Simulation summary

## Y diffusion along the Σ11 (113)[1-10] symmetric tilt grain boundary in fcc Ir
RPBE results
remark: the same calculation in r2SCAN missed its lab check
Y_Ir–V_Ir pair migration barrier along [1-10]: 3.28 eV
Y_Ir–V_Ir pair migration barrier along [33-2]: 3.88 eV